Calculated properties

Q: What does r2SCAN-D4//ωB97X-D3(BJ) give for gaseous BEtCl2 (name: dichloro(ethyl)borane)?
A: The adiabatic IP is 9.97 eV.

Q: What does PBEsol give for a pair made of an interstitial hydrogen atom and a silicon substitutional (H_i–Si_Ge) in diamond-cubic Ge in Fd-3m (at the measured lattice, charge -1, C3v symmetry, local vibrational mode: the highest of 3, mainly a stretch of Si-H) (remark: the cell may be too small; rough, as the stretch pulls hard on its neighbours)?
A: The harmonic vibrational frequency (64-site supercell, single k-point) is 1557 cm-1.

Task: estimate the HSE06 result for a normal near-interfacial Si-Si bond (H added) in SiO2-on-Si(001) model 3 (at a depth of 1.6 Å in the Si from interface 1) (remark: one site in one model; the defect moves or rebonds away from this site; not checked against measurements).
Answer: BE w.r.t. interstitial H at 8.3 Å into Si (BE > 0 if bound, EF = E_VBM of Si) 0.72 eV

Task: estimate the PBEsol on rescaled r2SCAN geometries result for an interstitial oxygen atom (O_i) in TiSi2 in Fddd (lowest-energy site, O referenced to H2O with H2 as by-product) (remark: not checked against measurements).
Answer: solution energy without ZPE correction 1.60 eV and solution energy including r2SCAN zero-point energy 1.38 eV

Task: estimate the HSE06 result for N_O in amorphous In-Ga-Zn-O (In:Ga:Zn = 3:1:1) (O site, original bond lengths 2.00 Å (Ga) and 2.19, 2.32, 2.34 Å (In)) (remark: a learned potential made the glass; not checked against measurements, and a related check on crystals missed; a single hole may be bound too weakly; one site in one model).
Answer: effective electron–electron correlation energy U -0.21 eV

Task: estimate the PBEsol result for Be on In's site next to a vacancy of In in bixbyite In2O3 in Ia-3 (in the lowest form on its migration path) (remark: the pair may not be bound; a rival form or path lies close; not checked against measurements).
Answer: min eig(Pij), elastic dipole tensor, q = -4, EF − E_VBM = 0 (positive for expansion) 0.3 eV, intermediate principal component of the defect elastic dipole in charge state -4, Fermi energy at the valence-band maximum, positive for a defect that expands the host 4.2 eV and largest principal elastic dipole component, q = -4, Fermi level referenced to and set at the VBM (positive sign for lattice dilation) 7.5 eV

Task: estimate the r2SCAN + dilute-defect thermodynamics result for the calcium vacancy (V_Ca) in Al2Ca in Fd-3m (remark: this method missed its lab check on diffusion in compounds).
Answer: apparent activation energy of defect formation at 300 °C in the perfectly stoichiometric compound 1.46 eV, Arrhenius formation energy at 300 °C in Al-rich material (0.2 at.% excess Al) 0.56 eV and Arrhenius formation energy at 300 °C in Ca-rich material (0.2 at.% excess Ca) 2.80 eV

Task: estimate the optB88-vdW//rev-vdW-DF2 result for an adlayer of dmap on Ni/Si-terminated NiSi(111) (1.54 nm² cell, dmap: 1-dimethylamino-2-propoxide) (remark: not checked against measurements; lies above a mixture of thinner and denser layers in rev-vdW-DF2).
Answer: adlayer formation energy per adsorbate at 3.2 nm⁻², from CH4(g), H2O(g), NH3(g) and H2(g) 2.76 eV

Task: estimate the ωB97M-V//ωB97X-D3(BJ) result for the gas-phase dissociative electron attachment e⁻ + Hf(NMe2)2(NEtMe) → Hf(NMe2)2⁻ + NEtMe (remark: not checked against measurements).
Answer: 0 K thermochemical threshold energy 3.70 eV

Task: estimate the PBEsol result for the Σ13(431) symmetric tilt grain boundary with a [-111] tilt axis in bcc Fe (remark: the same calculation in r2SCAN missed its lab check; the boundary has opposed moments).
Answer: EGB 1.576 J/m^2

Task: estimate the r2SCAN+rVV10 result for the reaction O-H* + AlMe3 → O-AlMe2* + CH4 (first ligand exchange) on hydroxylated monoclinic HfO2(001), with 7.6 bridging OH per nm² (1.06 nm² cell).
Answer: shift in the cell's dipole toward the vacuum after the step and purge of any gaseous product, referenced to the pre-step surface -0.37 e Å

Task: estimate the r²SCAN result for a pair made of an oxygen interstitial and a silicon atom occupying a gallium lattice site (O_i–Si_Ga) in InGaZnO4 in P2/m (Ga and Zn ordered in rows, charge +1, C1 but nearly Cs symmetry, local vibrational mode: the 4th highest of 4, mainly a stretch of Si-O) (remark: its lab check passed, but had no case like this).
Answer: harmonic wavenumber 759 cm-1, harmonic LVM frequency with the defect's ¹⁶O replaced by ¹⁸O 752 cm-1 and harmonic wavenumber for ²⁸Si → ³⁰Si isotopic substitution at the Si atom of the defect 758 cm-1

Task: estimate the r²SCAN result for palladium hopping between interstitial positions in C in Fd-3m (path: the lowest for long-range travel, charge 0) (remark: a rival form or path lies close; this method missed its lab check).
Answer: energy barrier to migration with the cell volume changed hydrostatically by -1.5% 4.172 eV, energy barrier to migration with the cell volume changed hydrostatically by +1.5% 4.166 eV, diffusion barrier for the most favourable orientation under uniaxial [110] loading, strain -1% 3.931 eV and diffusion barrier for the most favourable orientation under uniaxial [110] loading, strain +1% 4.142 eV

Task: estimate the HISS result for a Si dangling bond (backed by two Si and one Ge) near the interface of HfO2/SiO2 on Si0.75Ge0.25(001) strained to Si (0.4 Å into the Si0.75Ge0.25 from interface 1, the upper (001) face of Si0.75Ge0.25 against SiO2, total charge +1, reaction: Si-H + H on an anion → bare Si + H2) (remark: one path at one site in one model; the same calculation in HSE06 missed its lab check).
Answer: E_saddle w.r.t. isolated dangling bond (q = 0) + H2(g) + hole at the Si0.75Ge0.25 VB edge 0.85 eV and energy of the final state with respect to the bare neutral dangling bond, a free H2 molecule and a hole at the Si0.75Ge0.25 valence band maximum -0.02 eV

Task: estimate the HSE06 on r2SCAN geometries result for an O atom (bonded to 2 In and 2 Zn; 2.69 Å from the defect) at interstitial H (charge -1; as a hydroxyl; nearest metals In at 2.3 Å, Zn at 2.4 Å, Zn at 2.6 Å, In at 2.7 Å and Zn at 2.7 Å) in a-InZnO (In:Zn = 1:3) (remark: such values missed their lab check; a learned potential made the glass; it may ionize in a larger cell; metals trap two of the electrons, and in HSE06 such forms are almost never as stable as charge +1).
Answer: ¹⁷O NMR quadrupolar coupling parameter C_Q 2.65 MHz

Task: estimate the PBEsol on r2SCAN geometries result for interstitial O (2.1 Å into the monoclinic HfO2(010) from the electrode's outer plane; nearest its centre are O at 0.0 Å, Hf at 2.1 Å and Hf at 2.2 Å) in a stack of HfO2 (monoclinic, (010) orientation) between TiN(001) electrode layers (remark: atoms' shifts narrowly missed their lab check; one small model of the interface; the stack has a lower, rebuilt form; includes a wider rearrangement of the stack; atoms move off their sites).
Answer: change in initial-state N 1s binding energy caused by the defect at one atom 3.1 Å from its centre -0.38 eV, initial-state contribution to the defect-induced O 1s binding-energy shift ΔEB of an individual atom 3.2 Å from the defect center (algebraically lower of 2 distinct shifts at that distance) -0.47 eV, defect-induced O 1s BE shift without final-state effects (one atom 3.2 Å from the defect center, higher signed value of the 2 site types there) 0.01 eV and change in initial-state O 1s binding energy caused by the defect at one atom 3.5 Å from its centre -0.12 eV